an O vacancy with added H near the interface of orthorhombic Hf0.5Zr0.5O2(100) on amorphous SiO2, 0.7 Å into the orthorhombic Hf0.5Zr0.5O2 from interface 1 by TASK (remark: one site in one model; a metastable level in HSE06; the passivant doesn't stay bonded at the defect; its depth differs with its charge; the same calculation in HSE06 missed its lab check) → ε(+2/+1) − E_VBM (orthorhombic Hf₀.₅Zr₀.₅O₂) 1.08 eV
an O vacancy near the interface of orthorhombic Hf0.5Zr0.5O2(100) on amorphous Al2O3, 0.0 Å into the amorphous Al2O3 from interface 1, at a site bonded to 2 Al + 1 Hf + 1 Zr by r2SCAN meta-GGA (remark: one site in one model; one charge is only metastable; the glass itself may hold the carrier; a lower electronic state wasn't relaxed; the same calculation in HSE06 missed its lab check) → ε(-1/-2) − E_VBM (orthorhombic Hf₀.₅Zr₀.₅O₂) 4.91 eV